Simulation summary

orthorhombic Zr$_{2}$Zn$_{3}$Ga intermetallic (Fmmm) | DFT (r2SCAN) | net magnetization: 0.00 μB/atom
Ni5Ir (C2/m) | DFT (r2SCAN) | net magnetization: 0.81 μB/atom
hexagonal cesium molybdenum telluride (CsMo$_{3}$Te$_{3}$) (P6$_{3}$/m) | r²SCAN+rVV10 | net magnetization: 0.00 μB/atom
tetragonal TaRh$_{4}$Zn$_{3}$ intermetallic (P4/mmm) | DFT (r2SCAN) | net magnetization: 0.00 μB/atom